trigonal Cs3At2Br in #164 by r²SCAN+rVV10 -> m* of holes parallel to the (001) plane 2.8 m0, effective hole mass along the crystallographic c axis 28 m0
monoclinic Ca2Ga2GeO7 in #4 by r2SCAN -> mh* (3° from a) 4.2 m0, hole effective mass along [010] 7.3 m0, valence-band hole effective mass at an angle of 3° to the reciprocal axis c* 15 m0